DFT results

Q: What does DFT-HSE06 give for an atomically thin sheet of BiSb₂GaTe₆ (P1, No. 1) (1 layer)?
A: The computed band gap is 1.09 eV.

Q: What does DFT-HSE06 give for In₂GaP₂Sb(100) (I4̄m2, No. 119) (10.5 Å film)?
A: The computed band gap is 0.98 eV.

Task: estimate the DFT-r2SCAN result for CaPb₂SnTe₃S (Pm, No. 6).
Answer: computed band gap 0.93 eV

Q: What does DFT-PBEsol give for FeCo₃Pd₂(112̄0) (P3m1, No. 156) (3.9 Å film)?
A: The computed band gap is 0.00 eV.

Task: estimate the TM result for Ti6In2Se (Fm-3m).
Answer: computed band gap 0.19 eV

Task: estimate the DFT-HSE06 result for Ti₂Cr(101) (I4/mmm, No. 139) (8.7 Å film).
Answer: computed band gap 0.00 eV

Task: estimate the DFT-HSE06 result for NbMoN(101) (P4/nmm, No. 129) (11.4 Å film).
Answer: computed band gap 0.00 eV

Q: What does HISS give for the (100) surface of TaAu5 (C2/m) (17.9 Å film)?
A: The computed band gap is 0.00 eV.

Task: estimate the CAM-B3LYP result for Li4OBrCl (Cmcm).
Answer: computed band gap 9.54 eV

Q: What does DFT-HSE06 give for Pb₄STe₂Se (I4/mmm, No. 139)?
A: The computed band gap is 0.73 eV.

Q: What does DFT-HSE06 give for Au₄Sn₂Bi₃(010) (C2/m, No. 12) (6.3 Å film)?
A: The computed band gap is 0.00 eV.

Q: What does HISS give for the (10-10) surface of GaBiTe2 (R-3m) (7.6 Å film)?
A: The computed band gap is 0.77 eV.